Computed values

According to GGA-PBEsol, Mg4SnSi3N8 in P3m1 (remark: doubtful: it includes the strain energy of another functional's geometry) has a ΔE_mix vs. P3m1 MgSiN2 and P3m1 MgSnN2 of -4.544 meV per atom.

According to GGA-PBEsol, trigonal ordered MgSn0.75Si0.25N2 in P3m1, no. 156 (remark: doubtful: it includes the strain energy of another functional's geometry) has a ΔE_mix vs. P3m1 MgSiN2 and P3m1 MgSnN2 of -6.059 meV per atom.